Hg4Zn2Se3Te3 in P3m1, Cu substituting for Zn (next to 4 Se), 1 in 6 / DFT (PBEsol) (remark: doubtful: the moment doesn't fit the electron count, so bands are partly filled on this k-mesh) / net μ_spin per cell: 0.672 μB / maximum local spin moment: 0.123 μB